hexagonal Rh6MoW (P-6m2)
functional: HSE06 hybrid DFT
computed electronic band gap: 0.0 eV

tetragonal Ga2ZnSiN4 (I-42m)
functional: PBEsol+D3(BJ)
atomic volume: 11 Å^3/atom

tetragonal AgTaGe2 (P4/nmm)
functional: HSE06 hybrid DFT
atomic volume: 17 Å^3/atom

MoCu2Al (P63/mmc)
functional: r2SCAN-L
remark: doubtful: it includes the strain energy of another functional's geometry
ΔHf: 0.1 eV atom⁻¹

orthorhombic PtRuO4 (Cmmm)
functional: HSE06 hybrid DFT
atomic volume: 10 Å^3/atom

LiRuF6 (P312)
functional: r2SCAN meta-GGA
remark: without LO-TO splitting
ω_max(Γ): 655 cm-1

tetragonal RbKH2F4 (I422), at 8 GPa
functional: DFT-LDA
atomic volume: 11 Å^3/atom

orthorhombic Zn2MgSSe2 (Immm)
functional: r2SCAN meta-GGA
remark: doubtful
conduction-band effective mass: 0.26 m₀

cubic ZnSrBaTeO6 (F-43m)
functional: HSE06 hybrid DFT
remark: without LO-TO splitting
ω_max(Γ): 764 cm-1

WAu3 (Pmmm)
functional: optB86b-vdW
DOS near EF (about ±0.2 eV): 0.595 states/eV per atom
average electron speed at the Fermi level: 4.456 10⁵ m/s

orthorhombic AlGa5As6 (C222)
functional: vdW-DF3-opt1
remark: doubtful: it includes the strain energy of another functional's geometry
ΔHf: -0.3 eV atom⁻¹

In2AgSn2 (P-3m1)
functional: HSE06 hybrid DFT
atomic volume: 27 Å^3/atom